DFT results

Crystal, Space group, Case, Theory, Remark, Mean carrier speed at the Fermi energy [10⁵ m/s]
V2WFe, Fm-3m, -, PBEsol, doubtful, 2.534
TiPdGe, P-6m2, -, LDA, doubtful, 2.925
α-Ta2C, -, under biaxial strain of +1.5% in the (11-20) plane, r2SCAN, doubtful, 4.336
AuZn3, Pmm2, on the lattice of AuAg3, r2SCAN, doubtful, 11.46